Calculated properties

| Crystal | Symmetry | Case | Functional | Remark | Result | expt. |
|---|---|---|---|---|---|---|
| AuZn3 | P-6m2 | - | AM05 | - | density of states within about 0.2 eV of the Fermi level 0.215 states/eV per atom | - |
| orthorhombic MoTi3Si4 | Pmmm | -0.75% biaxial strain in the (010) plane | PET-OMat-S (machine-learned potential) | - | energy relative to the unstrained cell 1.549 meV/atom; mean in-plane stress, positive in tension -2.301 GPa | - |
| monoclinic ordered Ge0.25Si0.75 | Cm | +1% uniaxial strain along [001] | GFN1-xTB (tight binding) | - | volume 24.4 Å³/atom | - |
| trigonal lanthanum yttrium oxide (LaYO3) | P3m1 | - | GW (G0W0 from PBE) | - | computed band gap 5.87 eV | - |
| trigonal ordered Ga0.75Al0.25N | P3m1 | +2% uniaxial strain along [0001] | DFT-PBE | - | volume 11.6 Å³/atom | - |
| 2H-lead diiodide | P-3m1 | -3.6% biaxial strain in the (0001) plane, other dimensions held | PBEsol+D3(BJ) | - | computed smallest direct gap 1.801 eV | unstrained PbI2 (P-3m1): band gap = 2.4 eV (approximate) |
| rhombohedral GeSi2N4 | R3m | +1.2% uniaxial strain along [1-100] | HSE06@PBE | - | computed band gap 3.64 eV | - |
| orthorhombic GeWO5 | Pmma | +1% uniaxial strain along [100] | MACE-MPA-0 (machine-learned potential) | - | volume 11.4 Å³/atom | - |
| tetragonal CoRuWTi | P4mm | - | PET-OMat-S (machine-learned potential) | - | lowest optical phonon at the zone centre (negative if imaginary) 122.4 cm⁻¹ | - |
| Ca4HfN4 | P-1 | -2% biaxial strain in the (100) plane | DFT-r2SCAN | - | energy relative to the unstrained cell 7.348 meV/atom; mean in-plane stress, positive in tension -3.329 GPa | - |
| ordered HfS1.5Se0.5 | - | isolated sheet, +3% uniaxial strain in its plane, at right angles to a shortest lattice vector | DFT-PBE | without LO-TO splitting | top optical phonon 309 cm-1 | - |
| trigonal ordered Ga0.5Al0.5N | P3m1 | +2% biaxial strain in the (0001) plane | GLLB-SC | - | hole mass (harmonic mean over directions) 0.626 m_e | - |